Calculated properties

PET-MAD-S 1.6 (machine-learned potential) predicts that ReMoO₆ [Cmmm] (+1.5% biaxial strain in (100), no Poisson relaxation) has a total energy per atom referenced to zero strain of 9.223 meV per atom and an average in-plane stress (σxx + σyy)/2 (tensile > 0) of 6.524 GPa.
r²SCAN gives Ti₂CN [P4/mmm] (under uniaxial strain of +2% in the [100] direction, other dimensions fixed) a N(EF) of 0.312 states/eV per atom, a Fermi-surface average of vF of 6.147 10⁵ m/s, a total energy per atom referenced to zero strain of 6.619 meV per atom and a uniaxial stress σ (positive in tension) of 10.57 GPa.
GGA-PBE gives BaHfO₂S [P4mm] a volume of 20.1 A^3/atom.
PBE+U predicts that LiCrGe₂O₆ [C2/c] has a lattice parameter along the a axis of 10.28 Å, a cell parameter along the b axis of 8.719 Å, a c-axis lattice parameter of 5.575 Å and a lattice parameter β (conventional cell) of 111.2 °.
r²SCAN predicts that GaSc₃O₆ [R3] (+2% biaxial strain in (0001), no Poisson relaxation) has a hole effective mass mh* harmonically averaged over directions of 1.243 mₑ, a total energy per atom referenced to zero strain of 12.92 meV per atom and an average in-plane stress (σxx + σyy)/2 (tensile > 0) of 9.241 GPa.
SevenNet-0 (machine-learned potential) gives CoPdNi₂ [I4/mmm] a C44 of 94.26 GPa and a Voigt-Reuss-Hill Poisson ratio ν_VRH of 0.374.
GGA-PBEsol predicts that TiNbN₂ [I4₁/amd] has a volume of 9.9 A^3/atom.
HSE06@PBE predicts that Ga₅AlN₆ [P31m] (+4.5% biaxial strain in (0001), no Poisson relaxation) has a calculated lowest direct bandgap of 2.788 eV.
GGA-PBE predicts that Hf₂ZrSiO₈ [I4̄m2] has a volume of 12.3 A^3/atom.
GGA-PBEsol gives MnFe₂PtPd₈ [Pmm2] (lattice fixed to that of MnFe₂PtNi₈) an average nearest-neighbor distance of 2.496 Å and a mean Pd-site bond distance (CN = 12) of 2.506 Å.
optB88-vdW predicts that La2WS6 [R-3] (at 3 GPa) (remark: doubtful) has an electronic density of states near the Fermi level (within about 0.2 eV) of 0.176 states/eV per atom.
GGA-PBE gives ordered Ba₀.₅Sr₀.₅HfO₃ [P4/mmm] (+2% biaxial strain in (001), no Poisson relaxation) an average electron effective mass of 0.50 mₑ.